{"formula": "CH3CH(CH3)NCH on the mixed aluminum/nickel-terminated NiAl (110) surface", "xc": "rev-vdW-DF2", "closest C(ads)–Ni(surf) contact [angstrom]": 1.97, "closest C(ads)–Al(surf) contact [angstrom]": 2.25, "closest N(ads)–Al(surf) contact [angstrom]": 1.93, "closest N(ads)–Ni(surf) contact [angstrom]": 2.04, "largest C-N bond length inside the adsorbate [angstrom]": 1.49, "max. C-C bond length (adsorbate) [angstrom]": 1.53}